Calculations on a (100) film of Ag4Mg2Sr (film thickness ~11 Å, plane indexed on the ordered lattice) with vdW-DF2 yield a work function of 4.36 eV.
With OFR2, we obtain for CuYSi3 in P2/m a N(E) within ~0.2 eV of EF of 0.196 states/eV per atom.
With PET-MAD-S 1.6 (machine-learned potential), we obtain for MgPt5Ag2 in I4/mmm an elastic modulus C44 of 69.22 GPa, a Poisson's ratio (Voigt–Reuss–Hill average) of 0.352, a speed of sound (longitudinal, polycrystalline) of 3.736 km/s, a polycrystalline transverse sound velocity of 1.784 km/s and a Debye temperature (elastic) of 238.2 K.
With PET-MAD-S 1.6 (machine-learned potential), we obtain for the Pb_Ge defect (site 1 of 3) in GaCu3La2Ge4 in P-4m2 (1-in-16 replacement) a substitution energy E_sub of 0.86 eV.